Simulation summary

DFT-r2SCAN predicts that Ca4LaS5 in I4/mmm has a states at the Fermi level per eV per atom of its element (Ca 3d) of 0.11, a states at the Fermi level per eV per atom of its element (La 5d) of 0.80, a states at the Fermi level per eV per atom of its element (La 4f) of 0.11 and a states at the Fermi level per eV per atom of its element (S 3p) of 0.020.
DFT-r2SCAN gives Pt2Sb in Cmc21 a states at the Fermi level per eV per atom of its element (Pt 5d) of 0.36, a states at the Fermi level per eV per atom of its element (Sb 5s) of 0.094 and a states at the Fermi level per eV per atom of its element (Sb 5p) of 0.31.
DFT-r2SCAN predicts that IrNi<sub>2</sub> in C2/m has a states at the Fermi level per eV per atom of its element (Ni 3d) of 1.08 and a states at the Fermi level per eV per atom of its element (Ir 5d) of 0.95.
DFT-r2SCAN gives PdRhCo<sub>2</sub> in P4/mmm a states at the Fermi level per eV per atom of its element (Co 3d) of 0.85, a states at the Fermi level per eV per atom of its element (Rh 4d) of 0.51 and a states at the Fermi level per eV per atom of its element (Pd 4d) of 0.35.
DFT-r2SCAN gives SnCo<sub>2</sub>Y<sub>2</sub> in Cmmm a states at the Fermi level per eV per atom of its element (Y 4d) of 0.29, a states at the Fermi level per eV per atom of its element (Co 3d) of 0.23, a states at the Fermi level per eV per atom of its element (Sn 5s) of 0.015 and a states at the Fermi level per eV per atom of its element (Sn 5p) of 0.37.
DFT-r2SCAN predicts that Ti2MoAl in Fm-3m has a states at the Fermi level per eV per atom of its element (Ti 3d) of 1.07, a states at the Fermi level per eV per atom of its element (Mo 4d) of 0.31 and a states at the Fermi level per eV per atom of its element (Al 3p) of 0.17.
DFT-r2SCAN predicts that ZrCo6Sn6 in P6/mmm has a states at the Fermi level per eV per atom of its element (Zr 4d) of 0.35, a states at the Fermi level per eV per atom of its element (Co 3d) of 0.56, a states at the Fermi level per eV per atom of its element (Sn 5s) of 0.010 and a states at the Fermi level per eV per atom of its element (Sn 5p) of 0.072.
DFT-r2SCAN predicts that Zn<sub>5</sub>Pd<sub>2</sub>Sr in Immm has a states at the Fermi level per eV per atom of its element (Sr 4d) of 0.79, a states at the Fermi level per eV per atom of its element (Pd 4d) of 0.15 and a states at the Fermi level per eV per atom of its element (Zn 3d) of 0.007.
DFT-r2SCAN predicts that InIr<sub>2</sub>La<sub>6</sub> in C2/m has a states at the Fermi level per eV per atom of its element (La 5d) of 0.73, a states at the Fermi level per eV per atom of its element (La 4f) of 0.095, a states at the Fermi level per eV per atom of its element (Ir 5d) of 0.20, a states at the Fermi level per eV per atom of its element (In 5s) of 0.018 and a states at the Fermi level per eV per atom of its element (In 5p) of 0.39.
DFT-r2SCAN gives LuPb2 in I4/mmm a states at the Fermi level per eV per atom of its element (Lu 5d) of 1.20, a states at the Fermi level per eV per atom of its element (Lu 4f) of 0.001, a states at the Fermi level per eV per atom of its element (Pb 6s) of 0.043 and a states at the Fermi level per eV per atom of its element (Pb 6p) of 0.60.
DFT-r2SCAN gives CoNi2 in C2/m a states at the Fermi level per eV per atom of its element (Co 3d) of 0.92 and a states at the Fermi level per eV per atom of its element (Ni 3d) of 1.17.
r2SCAN+rVV10 predicts that SnLa<sub>6</sub>As<sub>2</sub>Te<sub>3</sub> in C2/m has a states at the Fermi level per eV per atom of its element (Te 5s) of 0.002 and a states at the Fermi level per eV per atom of its element (Te 5p) of 0.067.
DFT-r2SCAN gives Zn<sub>10</sub>Co<sub>3</sub> in Fmm2 a states at the Fermi level per eV per atom of its element (Co 3d) of 0.81 and a states at the Fermi level per eV per atom of its element (Zn 3d) of 0.006.
DFT-r2SCAN predicts that ZnAu<sub>3</sub>Sr in I4mm has a states at the Fermi level per eV per atom of its element (Sr 4d) of 0.49, a states at the Fermi level per eV per atom of its element (Au 5d) of 0.063 and a states at the Fermi level per eV per atom of its element (Zn 3d) of 0.007.
DFT-r2SCAN predicts that Pt<sub>3</sub>MnLa<sub>2</sub>Sb<sub>4</sub> in P-4m2 has a states at the Fermi level per eV per atom of its element (La 5d) of 0.41, a states at the Fermi level per eV per atom of its element (La 4f) of 0.074, a states at the Fermi level per eV per atom of its element (Mn 3d) of 0.45, a states at the Fermi level per eV per atom of its element (Pt 5d) of 0.20, a states at the Fermi level per eV per atom of its element (Sb 5s) of 0.036 and a states at the Fermi level per eV per atom of its element (Sb 5p) of 0.19.
DFT-r2SCAN predicts that Ca6MgIn3 in P21/m has a states at the Fermi level per eV per atom of its element (Ca 3d) of 0.36, a states at the Fermi level per eV per atom of its element (In 5s) of 0.026 and a states at the Fermi level per eV per atom of its element (In 5p) of 0.31.